Simulation summary

| crystal | method | vertical position of Ru above the clean surface's outermost atoms [Å] | off-site displacement of Ru [Å] | nearest Ru–Ni separation [Å] | Bader effective charge of Ru [e] | change in the slab's magnetic moment [μB] | greatest distance moved by a host atom [Å] |
|---|---|---|---|---|---|---|---|
| substitutional Ru at a lattice site 5.2 Å below the ferromagnetic Ni(100) surface | rev-vdW-DF2 | -5.17 | 0.03 | 2.48 | -0.03 | -0.1 | 0.07 |